## surface reaction MoO2F2_ads → MoOF2_ads + O_ads on Mo(110) with 10.7 × 10¹⁴ cm⁻² of preadsorbed O, surface cell area 1.12 nm²
harmonic transition-state theory on RPBE//rev-vdW-DF2 results
remark: the layer rearranges into a higher form than its reference, and a lower one may exist; the layer has a lower arrangement that the search missed; the barrier may be far too high, as the path may not begin at the reactant's lowest pose
lg(k_fwd/s⁻¹) at 200 °C: 0.4
lg(k_fwd/s⁻¹) at 300 °C: 2.5
lg(k_fwd/s⁻¹) at 400 °C: 4.1

## reaction Mo((CH3)3CN)2(N(CH3)2)2* → Mo((CH3)3CN)2(CH3NCH2)(N(CH3)2)* + H* on Mo/Si-terminated tetragonal MoSi2(110)
RPBE//rev-vdW-DF2 results
apparent activation energy relative to the gas-phase reactant: 0.97 eV

## an O vacancy with added Cl near the interface of amorphous HfO2 on amorphous InGaZnO4, 5.7 Å into the amorphous HfO2 from interface 1
HSE06 results
remark: one site in one model; the passivant doesn't stay bonded at the defect; includes a wider rearrangement of the stack; its depth differs with its charge; this method missed its lab check
trap energy ET − EV for the +3/+1 transition, with respect to the a-InGaZnO4 valence band: 1.62 eV

## gaseous AlCl(NMe2), name: chloro(dimethylamido)aluminium
binary-encounter-Bethe (BEB) theory on G0W0 levels//ωB97X-D3(BJ) results
remark: not checked against measurements
total EI cross section (10 eV): 0.393 Å²
total EI cross section (12 eV): 1.01 Å²
total EI cross section (15 eV): 2.83 Å²
total EI cross section (20 eV): 6.38 Å²
total EI cross section (30 eV): 11.1 Å²
total EI cross section (50 eV): 14.7 Å²

## Ru substituting for Ni at the coincidence interface of NiAl(110) with two sheets of graphene, substituting on the most open Ni site, one solute atom per 1.04 nm², matched at 9:20 surface cells, rotated by 30°, graphene strained by 0.8% and -1.2%
r2SCAN+rVV10 results
remark: not checked against measurements; an idealized interface, with no sites tried inside the graphene
segregation energy from substitutional solution in the NiAl bulk (negative when the solute is bound): 0.13 eV

## amorphous SiO2 with a surface OH density of 4.1 nm⁻², band of the Si-O stretch of O bonded to Hf and Si (mixed with the symmetric Hf-O stretch of O bonded to Hf and Si; motion of the slab's own bonds; the higher in wavenumber of 2 such; one mode per cell) at the reacting site before the step (O)2HfCl2* + H2O → (O)2HfCl(OH)* + HCl (earlier: HfCl4 binds at O-H and loses Cl as HCl, then the grafted group loses Cl as HCl to another O-H), cell area 1.5 nm²
HSE06-D3(BJ) results
remark: not checked against measurements; one small patch, and a learned potential made the glass
IR intensity per cell from the dynamic dipole normal to the surface: 400 km/mol

## Ni2Al3 (P-3m1), He trapped at a vacancy of Al, the lowest of the inequivalent Al sites, He next to 5 Ni and 3 Al
r2SCAN results
remark: not checked against measurements; a lower form may have been missed; includes the vacancy's move to another kind of site
binding energy of interstitial helium to the vacancy excluding ZPE (positive for attraction): 0.13 eV
vacancy trapping energy of interstitial helium with zero-point correction (positive when trapping is favorable): 0.16 eV

## a-InZnO (In:Zn = 1:2), O atom (bonded to 2 In and 2 Zn; 3.89 Å from the defect) at an O vacancy holding one H (charge +1; as H on metal; the missing O was bonded to 1 In and 3 Zn; nearest metals Zn at 1.7 Å, In at 1.9 Å, Zn at 2.2 Å, Zn at 2.7 Å and In at 3.3 Å)
LAK on r2SCAN geometries results
remark: such values missed their lab check; a learned potential made the glass
nuclear quadrupole coupling constant C_Q of ¹⁷O: -3.13 MHz

## reactant complex of the gas-phase abstraction Al(CH3CH(CH3)O)(CH3)2 + Cl → Al(CH3C(CH3)O)(CH3)2 + HCl, spin doublet
r2SCAN-D4//ωB97X-D3(BJ) results
remark: not checked against measurements
H_rel (298 K, separated reactants as zero): -217.5 kJ mol⁻¹

## a single Bi adatom on W(100)
RPBE results
remark: the same calculation in r2SCAN+rVV10 missed its lab check on barriers
ΔE_hop, easy direction: 0.782 eV
hopping barrier in the direction with the second-lowest diffusion barrier: 0.994 eV

## InAl3P4 (P-43m, #215), Cr_i center, ordered phase of the alloy
HSE06 results
remark: a lower state may be missing; a charge may not be stable; this method missed its lab check
most positive thermodynamically stable charge state: 2 e

## (110)-oriented α-PdCl2, reaction Pd(CF3COO)* + Cl* → Pd vacancy + PdCl(CF3COO)(g) at a top Pd atom (originally bonded to 4 Cl), 1.55 nm² surface cell
rev-vdW-DF2//r2SCAN+rVV10 results
remark: not checked against measurements
desorption energy of the volatile etch product: 4.15 eV

## the Si adatom on Si-terminated C11b WSi2(112), top atoms shifted to the lowest form found in the cut's own cell
r2SCAN results
remark: not checked against measurements; this form of the face wouldn't be stable in equilibrium
Vineyard prefactor for hopping along [11-1]: 3.9 THz
unstable-mode frequency at the saddle point, [11-1] hop (magnitude): 4.0 THz

## a-Al2O3 (7.2 OH/nm²), surface Al atom (bonded to 5 O, and to O of the adsorbate; 3.4 Å below the adsorbate-free surface's top heavy atom) beside reacted OH (turned into H2O (with H from the slab, on Al)), areal coverage of 0.90 per square nanometer
HSE06 ΔSCF on r2SCAN+rVV10 geometries results
remark: its lab check passed, but had no case like this; one small patch, and a learned potential made the glass; the surface is metastable, as it has a lower form; its calibration, in a metal, may not carry over; other products may be lower
Al 2p3/2 binding energy (referenced to the vacuum level of the adsorbate-free surface, calibrated to one measured line): 79.19 eV

## a-InZnO (In:Zn = 1:5), O atom (neighbours Zn at 1.98 Å (which has 4 O), Zn at 1.98 Å (4 O), In at 2.18 Å (6 O), In at 2.18 Å (6 O)), melt-quench model no. 3, without defects, 1 eV smearing, energy calibration from the experimental ZnO peak position
r2SCAN with half a core hole results
remark: such values missed their lab check; a learned potential made the glass
O K-edge onset energy (σ = 0.25 Mb): 531.86 eV
spectral centroid Ec of the oxygen K-edge absorption in the range 528 to 548 eV: 538.69 eV
O K-edge XANES peak energy (peak 1 of 3): 533.8 eV
E_peak (O K-edge XAS, 2nd of 3 peaks): 537.1 eV
O K-edge photoabsorption peak location (no. 3 of 3): 539.3 eV

## hydroxyl-terminated monoclinic HfO2(-111) with 2.3 terminal and 2.3 bridged OH per nm², band of the C-C stretch of CH3 bonded to C (2 modes per cell) at the reacting site after the step O-H* + GaEt3 → O-GaEt2* + C2H6, cell area 1.3 nm²
PBEsol results
remark: such values missed their lab check in r2SCAN+rVV10; the product may have lower forms
harmonic freq. (intensity-weighted avg.): 1020 cm⁻¹

## single Pt atom adsorbed on monolayer 1T-HfS2
transition-state theory on rev-vdW-DF2 with r2SCAN+rVV10's prefactor results
remark: the same calculation in r2SCAN+rVV10 missed its lab check on barriers
site-to-site jump frequency per path along the easiest direction at 25 °C: 1000 s⁻¹
site-to-site jump frequency per path along the easiest direction at 100 °C: 78000 s⁻¹
site-to-site jump frequency per path along the easiest direction at 250 °C: 1e+07 s⁻¹
site-to-site jump frequency per path along the easiest direction at 400 °C: 1.6e+08 s⁻¹

## a-GaZnO (Ga:Zn = 5:1), Ga atom (bonded to 5 O; 3.24 Å from the defect) at interstitial H (charge -1; as a hydroxyl; nearest metals Ga at 2.4 Å, Ga at 2.6 Å, Zn at 2.6 Å, Ga at 2.7 Å and Zn at 2.9 Å)
r2SCAN results
remark: such values missed their lab check; a learned potential made the glass; metals trap two of the electrons; includes a lasting rearrangement of the glass
NQCC C_Q for Ga-71: -15.9 MHz
η (EFG): 0.45

## elementary step Ru(CO)4* → Ru(CO)3* + CO* on RuAl(110) with mixed Al/Ru termination
optB88-vdW//rev-vdW-DF2 results
remark: the same calculation in rev-vdW-DF2 missed its lab check; a bond is so stretched that an adsorbate may be little more than its pieces; a ligand is bound by another atom than usual; the barrier may be far too high, as the path may not begin at the reactant's lowest pose; it probably has a faster way to split; the saddle is mainly another motion than the bond's breaking; further bonds break past the saddle
activation energy from the adsorbed reactant: 0.48 eV

## rhombohedral LaAlO3 (R-3c, #167), Ca_La-Ca_La complex, most favourable atomic arrangement for each defect charge
r2SCAN results
remark: rough, as the host's stress is far from linear; not checked against measurements
relaxation volume of the defect with charge 0: -1.0 Å3
dE_f/dε for biaxial strain in the (001) plane, tension positive, q = 0: 76 meV/%
lowest slope of formation energy vs. tensile strain among defect orientations, uniaxial stress along [100], charge 0: -38 meV/%
highest slope of formation energy vs. tensile strain among defect orientations, uniaxial stress along [100], charge 0: 90 meV/%

## gaseous VCl3(NiPr2)⁻, triplet, anion of: trichloro(diisopropylamido)vanadium
ωB97X-D3(BJ) results
net Hirshfeld charge on the V atom: 0.26 e
Hirshfeld charge on each Cl atom: -0.34 e
Hirshfeld group charge of the N(i-Pr)₂ ligand: -0.26 e
Hirshfeld spin population ρ_spin(V): 1.82
Hirshfeld Nα − Nβ for each Cl atom: 0.04
Hirshfeld spin population on the diisopropylamido ligand: 0.02

## polar orthorhombic (Pca21) HfO2 with Y on 12.5% of the cation sites and compensating vacancies on 3.12% of the O sites, clamped to the polar phase's (111) plane at 0% biaxial strain, in its own lowest orientation, one quasi-random Hf28Y4O62 cell
r2SCAN+rVV10 results
volume per cation site: 33.92 Å3
(σxx + σyy)/2 with z along the plane normal, tensile positive: 0.5 GPa

## Ge substituting for Al at the Σ5 (310)[001] symmetric tilt grain boundary in RhAl with the CsCl structure, solute swapped for an Al atom 1.9 Å from the plane of the boundary, one per 0.84 nm² of boundary area
r2SCAN results
remark: not checked against measurements
segregation energy from substitutional solution in the RhAl bulk (negative when the solute is bound): -0.68 eV

## heavily carbon-doped AlP (F-43m, 1.5×10²¹ dopant atoms/cm³ on 6.25% of the phosphorus sites), periodic dopants in the neutral charge state, lattice vectors of the r2SCAN-relaxed undoped host, spin-orbit effects omitted
TASK on r2SCAN geometries results
remark: not checked against measurements
carrier group velocity at the Fermi surface divided by that of the pristine host band, corrected for the array's zone folding: 0.98
Fermi-surface spectral weight of the unfolded band: 96 %
proportion of the band's wavefunction weight on C sites at E = EF: 3.2 %
fraction of the band on the replaced host atom prior to doping, at the Fermi surface: 5.3 %